Computed values

compound, system, method, remark, result
an O vacancy near the interface of Hf0.5Zr0.5O2/SiO2 on Si(001), "1.0 Å into the amorphous SiO2 from interface 4, the lower (001) face of Si against SiO2, at a site bonded to 2 Si", HISS, one site in one model; one charge is only metastable; not converged with the cell's size; the same calculation in HSE06 missed its lab check, transition level above valence band of Si (+2/0) -0.01 eV
vacant Si site near the boundary between Si4O5N2 and a Si(001) substrate, 1.0 Å from interface 1 on the Si side, TASK, one site in one model; one charge is only metastable; its rebonding leaves an atom further out short of a bond; the same calculation in HSE06 missed its lab check, transition level above valence band of Si (+2/+1) -0.50 eV